{"formula": "PZn", "sg": "Pbca", "xc": "r2SCAN", "G-modulus [GPa]": 55.0, "elastic modulus (E) [GPa]": 136, "Poisson ratio": 0.24, "density ρ [g/cm³]": 4.66, "bulk modulus of elasticity [GPa]": 85.4, "universal anisotropy factor AU": 0.16}